Computed values

Formula	System	Method	Remark	Result
underdense amorphous InGaZnO4 of density 4.75 g/cm³	O atom (bonded to 2 In and 1 Ga; 3.90 Å from the defect) (the lower in coupling of 2 such) at interstitial H (charge -1; as H on metal; nearest metals Ga at 1.5 Å, In at 3.0 Å, Ga at 3.2 Å, Ga at 3.4 Å and Ga at 3.5 Å)	r²SCAN	such values missed their lab check; a learned potential made the glass; usually not the lowest form at this charge	NQCC C_Q for ¹⁷O -3.93 MHz; EFG asymmetry parameter η 0.58
loss of the cyclo-CCHCHCHCH ligand from Mo(cyclo-CCHCHCHCH)(CO)2(NO)* to the Mo(110) surface, leaving Mo(CO)2(NO)*	-	optB88-vdW//rev-vdW-DF2	this method puts whole depositions too far uphill; a ligand is bound by another atom than usual	ΔEr (each adsorbed species calculated separately) 0.12 eV
a-SiO2 (4.1 OH/nm²)	reaction O-H* + MoCl5 → O-MoCl4* + HCl at a full inhibitor layer of butyl(dimethylamino)dimethylsilane (bound by SiMe2(nBu)(NMe2) + H* → SiC6H15* + C2H7N; 2.1 per nm²), less one molecule per cell,, surface cell area 1.45 nm²	HSE06-D3(BJ)//r2SCAN+rVV10	not checked against measurements; one patch of a glass that a learned potential made; the slab has a lower form	saddle-point energy relative to the isolated reactants -0.08 eV; reaction barrier from the adsorbed state 0.79 eV; change in transition-state energy on inhibition, inhibited minus uninhibited, most favourable site on each surface 0.43 eV; reaction energy to the adsorbed products, relative to the separated reactants -0.81 eV; ΔE_rxn (separated reactants → separated products) -0.45 eV
amorphous HfO2 with 6.7 OH per nm²	methoxo(methyl)bis(methylcyclopentadienyl)hafnium adsorbed on a full inhibitor layer of butylphosphonic acid (bound by BuPO3H2 + OH* → PC4H10O3* + H2O; 3.3 per nm²), less one molecule per cell,, 1.19 nm² cell	transition-state theory on ωB97M-V//r2SCAN+rVV10	not checked against measurements; one patch of a glass that a learned potential made; with estimated vibrations	Arrhenius E_des for intact molecular desorption at 250 °C 1.24 eV; log10[k_des,mol (s⁻¹)] at 150 °C 3.9; log10[k_des,mol (s⁻¹)] at 250 °C 6.8; log10[k_des,mol (s⁻¹)] at 350 °C 8.7
otherwise hydrogen-terminated Si(001) 2x1 surface	reaction Cl* + H* → HCl(g) (recombinative desorption; both atoms leave one Si atom) with both atoms from the first of two neighbouring top atoms that aren't dimerised (SiH-Cl and GeH-H), 2.36 nm² supercell	RPBE//r2SCAN+rVV10	r2SCAN+rVV10 missed its lab check on barriers	activation energy 2.32 eV; energy barrier of the reverse surface reaction, from adsorbed products 0.73 eV